compound & space group & case & functional & volume [Å³/atom] \\
\hline
Pt7Pd & Fm-3m & at 12 GPa & GFN1-xTB (tight binding) & 16 \\
Sc$_{4}$ZrAg$_{5}$ & P4/mmm & - & r2SCAN+D3(BJ) & 20 \\